DFT results

We ran PET-OMat-S (machine-learned potential) on SnSiC2 (P3m1, no. 156) and found that its wavenumber of the lowest-lying optical phonon at the Brillouin zone centre (negative if imaginary) is 69.62 cm⁻¹.
We ran MACE-MPA-0 (machine-learned potential) on a sheet of GeSb2Se4 and found that its wavenumber of the lowest-lying optical phonon at the Brillouin zone centre (negative if imaginary) is 32.34 cm⁻¹.
When MoAsBr (R3m, no. 160) is calculated with PET-MAD-S 1.6+D3(BJ) (machine-learned potential), the wavenumber of the lowest-lying optical phonon at the Brillouin zone centre (negative if imaginary) is 143.2 cm⁻¹.
We ran LDA on RbLi4La (P6/mmm) and found that its wavenumber of the lowest-lying optical phonon at the Brillouin zone centre (negative if imaginary) is 41.43 cm⁻¹.
When Mo2SSe2Te (P3m1, no. 156) (biaxially strained by -0.8% in the (0001) plane) is calculated with MACE-MPA-0+D3(BJ) (machine-learned potential), the wavenumber of the lowest-lying optical phonon at the Brillouin zone centre (negative if imaginary) is 18.62 cm⁻¹.
When Ni2FeMo (P4/mmm) is calculated with PET-OMat-S (machine-learned potential), the wavenumber of the lowest-lying optical phonon at the Brillouin zone centre (negative if imaginary) is 142.7 cm⁻¹.
We ran PBE on Pb2ZnCl6 (I4/mmm, no. 139) and found that its wavenumber of the lowest-lying optical phonon at the Brillouin zone centre (negative if imaginary) is -70.18 cm⁻¹.
We ran PET-OMAD-S (machine-learned potential) on a sheet of BiSbTe3 (+1.5% biaxial strain in its plane) and found that its wavenumber of the lowest-lying optical phonon at the Brillouin zone centre (negative if imaginary) is 41.12 cm⁻¹.
We ran PET-OMat-S (machine-learned potential) on Ge5S2Se3 (R-3m) and found that its wavenumber of the lowest-lying optical phonon at the Brillouin zone centre (negative if imaginary) is -115.2 cm⁻¹.
When CaCuH3 (Pm-3m) is calculated with PBEsol, the wavenumber of the lowest-lying optical phonon at the Brillouin zone centre (negative if imaginary) is 153.9 cm⁻¹.
We ran PET-OMat-S (machine-learned potential) on Pb2ZnS2Se (P-3m1, no. 164) and found that its wavenumber of the lowest-lying optical phonon at the Brillouin zone centre (negative if imaginary) is -52.98 cm⁻¹.
When BeCd2HgSe4 (Pmm2, no. 25) is calculated with LDA (remark: doubtful), the wavenumber of the lowest-lying optical phonon at the Brillouin zone centre (negative if imaginary) is 14.96 cm⁻¹.
We ran PBEsol on a sheet of MoSe2 (on the lattice of MoS2) and found that its wavenumber of the lowest-lying optical phonon at the Brillouin zone centre (negative if imaginary) is 169.8 cm⁻¹.
We ran SevenNet-0 (machine-learned potential) on InGaPSb (Pmm2) and found that its wavenumber of the lowest-lying optical phonon at the Brillouin zone centre (negative if imaginary) is 63.21 cm⁻¹.
We ran REBO (force field) on a sheet of MoS2 (+2% uniaxial strain along a shortest lattice vector) and found that its wavenumber of the lowest-lying optical phonon at the Brillouin zone centre (negative if imaginary) is 281.3 cm⁻¹.
When TiW (Cmmm) (-3% uniaxial strain along [010]) is calculated with PBEsol, the wavenumber of the lowest-lying optical phonon at the Brillouin zone centre (negative if imaginary) is 152.9 cm⁻¹.
We ran SevenNet-0 (machine-learned potential) on HfW3Mo2N6 (C2/m, no. 12) and found that its wavenumber of the lowest-lying optical phonon at the Brillouin zone centre (negative if imaginary) is 68.26 cm⁻¹.
We ran PBEsol on a two-dimensional crystal of WSeTe and found that its wavenumber of the lowest-lying optical phonon at the Brillouin zone centre (negative if imaginary) is 136.0 cm⁻¹.
When In4PSb3 (Pmm2) is calculated with PBEsol, the wavenumber of the lowest-lying optical phonon at the Brillouin zone centre (negative if imaginary) is 36.44 cm⁻¹.
We ran PBEsol on Ca3AsI3 (Pm-3m) and found that its wavenumber of the lowest-lying optical phonon at the Brillouin zone centre (negative if imaginary) is 22.96 cm⁻¹ and its birefringence (ne − no) is 0.000.
We ran PBEsol on cubic AgTaO3 and found that its wavenumber of the lowest-lying optical phonon at the Brillouin zone centre (negative if imaginary) is 37.17 cm⁻¹, its one-third of the trace of the high-frequency dielectric tensor is 6.747, its long-wavelength refractive index n∞ averaged over polarisation directions is 2.598 and its birefringence (ne − no) is 0.000.
When MoNi2Al (Fm-3m) is calculated with PBE, the wavenumber of the lowest-lying optical phonon at the Brillouin zone centre (negative if imaginary) is 137.6 cm⁻¹.
When In3AlO6 (R3, no. 146) (biaxially strained by -3.6% in the (0001) plane) is calculated with MACE-MPA-0 (machine-learned potential), the wavenumber of the lowest-lying optical phonon at the Brillouin zone centre (negative if imaginary) is 132.4 cm⁻¹.
We ran GFN1-xTB (tight binding) on Ti3V3C2N4 (C2/m, no. 12) and found that its wavenumber of the lowest-lying optical phonon at the Brillouin zone centre (negative if imaginary) is 117.1 cm⁻¹.